Compound, Case, Functional, Remark, Energy barrier from the adsorbed reactants to the transition state [eV], ETS (relative to separated reactants) [eV], Backward barrier [eV], Effective barrier (largest energy rise from an earlier to a later state along the pathway) [eV]
amorphous SiO2 surface bearing 4.1 OH per square nanometer, "etch step (*O)2SiF2 + Cl2(g) → (*O)SiClF2 + *OCl (Cl2 breaking the Si-O back bond; once the site has reacted with 1 HF), at the Si that starts bonded to F at 1.57, F at 1.58, O at 1.60 and O at 1.61 Å, whose 1.60 Å bond breaks, 1.45 nm² cell", HSE06-D3(BJ)//r2SCAN+rVV10 with a CCSD(T) cluster correction, "r2SCAN+rVV10 missed its lab check on barriers; a higher saddle may lie on the way; a lower path may exist; a spin crossing wasn't calculated; one patch of a glass that a learned potential made; one site of one small amorphous model; the surface is metastable, as it has a lower form", 3.58, 3.11, 1.90, 3.58